First-principles data

According to ωB97M-V//ωB97X-D3(BJ), the gas-phase dissociative electron attachment e⁻ + ScCl2(SMe) → ScCl2⁻ + SMe (remark: not checked against measurements) has a 0 K thermochemical threshold energy of 2.04 eV. According to PBE0-D3(BJ)//ωB97X-D3(BJ), the gas-phase dissociative ionization e⁻ + ZnMe(OPh) → ZnMe⁺ + OPh + 2 e⁻ (remark: not checked against measurements) has a 0 K thermochemical threshold energy of 10.34 eV. According to B2GP-PLYP-D3(BJ)//ωB97X-D3(BJ), the electron-attachment-induced fragmentation of vapor-phase COBr2 into CBr2⁻ and neutral O (remark: not checked against measurements) has a 0 K thermochemical threshold energy of 5.33 eV. According to B2GP-PLYP-D3(BJ)//ωB97X-D3(BJ), gas-phase dissociative attachment (e + CF3NO → NO⁻ + CF3) (parent molecule: trifluoronitrosomethane) (remark: not checked against measurements) has a 0 K thermochemical threshold energy of 1.45 eV.